DFT results

With rev-vdW-DF2, we obtain for beta-indium monoselenide an atomic volume of 30.0 Å³ per atom.
Calculations on elpasolite Cs2KScCl6 [Fm-3m] with r2SCAN+rVV10 yield an atomic volume of 31.5 Å³ per atom.
With r2SCAN+U, we obtain for lithium cobalt silicate [Cm] an atomic volume of 10.2 Å³ per atom.
Calculations on K2RuSbO6 [R-3] with r2SCAN yield an atomic volume of 15.0 Å³ per atom.
Calculations on CsNaCu2Se2 [P-3m1] with r2SCAN yield an atomic volume of 23.9 Å³ per atom.
With r2SCAN, we obtain for Rb2Mn3O2(SeO3)2 [C2] an atomic volume of 16.7 Å³ per atom.
With r2SCAN, we obtain for Ag2Pd3O8 [C2/m] an atomic volume of 12.4 Å³ per atom.
With r2SCAN, we obtain for PtBe3 [I4/mmm] an atomic volume of 9.9 Å³ per atom.